Simulation summary

FeB-type YNi, r2SCAN structure, axes b < c < a / HSE06 hybrid DFT / ballistic conductance per unit area across the (001) plane 0.358 ×10¹⁵ S/m² / ballistic conductance per unit area across the (100) plane 0.518 ×10¹⁵ S/m² / ballistic conductance per unit area across the (010) plane 0.570 ×10¹⁵ S/m² / ballistic conductance per unit area across the (110) plane 0.594 ×10¹⁵ S/m² / ballistic conductance per unit area across the (101) plane 0.432 ×10¹⁵ S/m² / ballistic conductance per unit area across the (011) plane 0.504 ×10¹⁵ S/m²
B11 ZrAg [P4/nmm], r2SCAN structure / r2SCAN meta-GGA / ballistic conductance per unit area across the (001) plane 0.470 ×10¹⁵ S/m² / ballistic conductance per unit area across the (100) plane 0.603 ×10¹⁵ S/m² / ballistic conductance per unit area across the (110) plane 0.575 ×10¹⁵ S/m² / ballistic conductance per unit area across the (101) plane 0.584 ×10¹⁵ S/m² / ballistic conductance per unit area across the (111) plane 0.576 ×10¹⁵ S/m²
TiRhSi [Pnma], r2SCAN structure, axes b < a < c / HSE06 hybrid DFT / ballistic conductance per unit area across the (001) plane 0.519 ×10¹⁵ S/m² / ballistic conductance per unit area across the (100) plane 0.391 ×10¹⁵ S/m² / ballistic conductance per unit area across the (010) plane 0.512 ×10¹⁵ S/m² / ballistic conductance per unit area across the (110) plane 0.473 ×10¹⁵ S/m² / ballistic conductance per unit area across the (101) plane 0.476 ×10¹⁵ S/m² / ballistic conductance per unit area across the (011) plane 0.519 ×10¹⁵ S/m²
La2Al3Ge4 [Cmce], r2SCAN structure, axes a < c < b / LAK / ballistic conductance per unit area across the (001) plane 0.225 ×10¹⁵ S/m² / ballistic conductance per unit area across the (100) plane 0.343 ×10¹⁵ S/m² / ballistic conductance per unit area across the (010) plane 0.170 ×10¹⁵ S/m² / ballistic conductance per unit area across the (110) plane 0.331 ×10¹⁵ S/m² / ballistic conductance per unit area across the (101) plane 0.323 ×10¹⁵ S/m² / ballistic conductance per unit area across the (011) plane 0.208 ×10¹⁵ S/m²
CrB-type niobium monoboride / r2SCAN meta-GGA (remark: not checked against measurements) / ballistic conductance per unit area across the (111) plane 0.506 ×10¹⁵ S/m² / ballistic conductance per area, mean over all planes 0.524 ×10¹⁵ S/m²
YZn5 [P6/mmm], r2SCAN structure / GGA-PBEsol / ballistic conductance per unit area across the (0001) plane 0.521 ×10¹⁵ S/m² / ballistic conductance per unit area across the (10-10) plane 0.493 ×10¹⁵ S/m² / ballistic conductance per unit area across the (11-20) plane 0.512 ×10¹⁵ S/m² / ballistic conductance per unit area across the (10-11) plane 0.560 ×10¹⁵ S/m²
Sr3Tl5 [Cmcm], r2SCAN structure, axes b < a < c / r2SCAN+SOC / ballistic conductance per unit area across the (001) plane 0.161 ×10¹⁵ S/m² / ballistic conductance per unit area across the (100) plane 0.170 ×10¹⁵ S/m² / ballistic conductance per unit area across the (010) plane 0.191 ×10¹⁵ S/m² / ballistic conductance per unit area across the (110) plane 0.188 ×10¹⁵ S/m² / ballistic conductance per unit area across the (101) plane 0.170 ×10¹⁵ S/m² / ballistic conductance per unit area across the (011) plane 0.183 ×10¹⁵ S/m²
Zr5Sb3S [P6_3/mcm], r2SCAN structure / r2SCAN meta-GGA / ballistic conductance per unit area across the (0001) plane 0.400 ×10¹⁵ S/m² / ballistic conductance per unit area across the (10-10) plane 0.252 ×10¹⁵ S/m² / ballistic conductance per unit area across the (11-20) plane 0.256 ×10¹⁵ S/m² / ballistic conductance per unit area across the (10-11) plane 0.361 ×10¹⁵ S/m²
ZrCuSiAs [P4/nmm], r2SCAN structure / r2SCAN meta-GGA / ballistic conductance per unit area across the (001) plane 0.141 ×10¹⁵ S/m² / ballistic conductance per unit area across the (100) plane 0.290 ×10¹⁵ S/m² / ballistic conductance per unit area across the (110) plane 0.255 ×10¹⁵ S/m² / ballistic conductance per unit area across the (101) plane 0.277 ×10¹⁵ S/m² / ballistic conductance per unit area across the (111) plane 0.250 ×10¹⁵ S/m²
PdSn4 [Ccce], r2SCAN structure, axes c < a < b / LAK / ballistic conductance per unit area across the (111) plane 0.372 ×10¹⁵ S/m²
YNiIn2 [Cmcm], r2SCAN structure, axes a < c < b / LAK / ballistic conductance per unit area across the (001) plane 0.312 ×10¹⁵ S/m² / ballistic conductance per unit area across the (100) plane 0.461 ×10¹⁵ S/m² / ballistic conductance per unit area across the (010) plane 0.324 ×10¹⁵ S/m² / ballistic conductance per unit area across the (110) plane 0.452 ×10¹⁵ S/m² / ballistic conductance per unit area across the (101) plane 0.430 ×10¹⁵ S/m² / ballistic conductance per unit area across the (011) plane 0.347 ×10¹⁵ S/m²
Pd3P [Pnma], r2SCAN structure, axes c < a < b / r2SCAN meta-GGA / ballistic conductance per unit area across the (111) plane 0.432 ×10¹⁵ S/m²
RhGe4 [P3_121], r2SCAN structure / r2SCAN+SOC / ballistic conductance per unit area across the (0001) plane 0.300 ×10¹⁵ S/m² / ballistic conductance per unit area across the (10-10) plane 0.182 ×10¹⁵ S/m² / ballistic conductance per unit area across the (11-20) plane 0.180 ×10¹⁵ S/m² / ballistic conductance per unit area across the (10-11) plane 0.230 ×10¹⁵ S/m²
Sc2Au2Sn [P4/mbm], r2SCAN structure / LAK / ballistic conductance per unit area across the (001) plane 0.630 ×10¹⁵ S/m² / ballistic conductance per unit area across the (100) plane 0.225 ×10¹⁵ S/m² / ballistic conductance per unit area across the (110) plane 0.216 ×10¹⁵ S/m² / ballistic conductance per unit area across the (101) plane 0.591 ×10¹⁵ S/m² / ballistic conductance per unit area across the (111) plane 0.560 ×10¹⁵ S/m²
fcc silver / TASK (remark: not checked against measurements) / ballistic conductance per unit area across the (001) plane 0.859 ×10¹⁵ S/m² / ballistic conductance per unit area across the (110) plane 0.909 ×10¹⁵ S/m² / ballistic conductance per unit area across the (111) plane 0.868 ×10¹⁵ S/m² / ballistic conductance per area, mean over all planes 0.883 ×10¹⁵ S/m²
YRh3Si2 [Imma], r2SCAN structure, axes c < a < b / r2SCAN+SOC / ballistic conductance per unit area across the (001) plane 0.142 ×10¹⁵ S/m² / ballistic conductance per unit area across the (100) plane 0.283 ×10¹⁵ S/m² / ballistic conductance per unit area across the (010) plane 0.142 ×10¹⁵ S/m² / ballistic conductance per unit area across the (110) plane 0.246 ×10¹⁵ S/m² / ballistic conductance per unit area across the (101) plane 0.212 ×10¹⁵ S/m² / ballistic conductance per unit area across the (011) plane 0.145 ×10¹⁵ S/m²
Cu2TiAl [Fm-3m], r2SCAN structure / GGA-PBEsol / ballistic conductance per unit area across the (001) plane 0.609 ×10¹⁵ S/m² / ballistic conductance per unit area across the (110) plane 0.649 ×10¹⁵ S/m² / ballistic conductance per unit area across the (111) plane 0.692 ×10¹⁵ S/m²
PtSbSe [P213], r2SCAN structure / GGA-PBEsol / ballistic conductance per unit area across the (001) plane 0.372 ×10¹⁵ S/m² / ballistic conductance per unit area across the (110) plane 0.358 ×10¹⁵ S/m² / ballistic conductance per unit area across the (111) plane 0.367 ×10¹⁵ S/m²
Nb5Se4 [I4/m], r2SCAN structure / LAK / ballistic conductance per unit area across the (001) plane 0.446 ×10¹⁵ S/m² / ballistic conductance per unit area across the (100) plane 0.314 ×10¹⁵ S/m² / ballistic conductance per unit area across the (110) plane 0.306 ×10¹⁵ S/m² / ballistic conductance per unit area across the (101) plane 0.439 ×10¹⁵ S/m² / ballistic conductance per unit area across the (111) plane 0.427 ×10¹⁵ S/m²
B2 HfRh, r2SCAN structure / HSE06 hybrid DFT (remark: the lattice has imaginary phonons at 295 K in one or more functionals) / ballistic conductance per unit area across the (001) plane 1.09 ×10¹⁵ S/m² / ballistic conductance per unit area across the (110) plane 1.19 ×10¹⁵ S/m² / ballistic conductance per unit area across the (111) plane 1.24 ×10¹⁵ S/m²
S-phase Al2CuMg, r2SCAN structure, axes a < c < b / LAK / ballistic conductance per unit area across the (001) plane 0.669 ×10¹⁵ S/m² / ballistic conductance per unit area across the (100) plane 0.620 ×10¹⁵ S/m² / ballistic conductance per unit area across the (010) plane 0.484 ×10¹⁵ S/m² / ballistic conductance per unit area across the (110) plane 0.616 ×10¹⁵ S/m² / ballistic conductance per unit area across the (101) plane 0.668 ×10¹⁵ S/m² / ballistic conductance per unit area across the (011) plane 0.639 ×10¹⁵ S/m²
LiIr [P-6m2], r2SCAN structure / r2SCAN+SOC / ballistic conductance per unit area across the (0001) plane 0.0983 ×10¹⁵ S/m² / ballistic conductance per unit area across the (10-10) plane 0.934 ×10¹⁵ S/m² / ballistic conductance per unit area across the (11-20) plane 0.952 ×10¹⁵ S/m² / ballistic conductance per unit area across the (10-11) plane 0.828 ×10¹⁵ S/m²
Y3Cu4Si4 [Immm], r2SCAN structure, axes a < b < c / r2SCAN meta-GGA / ballistic conductance per unit area across the (111) plane 0.292 ×10¹⁵ S/m²
Rb2Zn5Sb4 [Cmcm], r2SCAN structure, axes b < a < c / r2SCAN+SOC (remark: without dispersion, so weakly bound layers or chains may lie too far apart; its Fermi surface is small, so slight doping could change this greatly; it has a gap, or nearly one, in some functional, so may be no metal) / ballistic conductance per unit area across the (001) plane 0.0202 ×10¹⁵ S/m² / ballistic conductance per unit area across the (100) plane 0.0234 ×10¹⁵ S/m² / ballistic conductance per unit area across the (010) plane 0.0194 ×10¹⁵ S/m² / ballistic conductance per unit area across the (110) plane 0.0200 ×10¹⁵ S/m² / ballistic conductance per unit area across the (101) plane 0.0214 ×10¹⁵ S/m² / ballistic conductance per unit area across the (011) plane 0.0191 ×10¹⁵ S/m²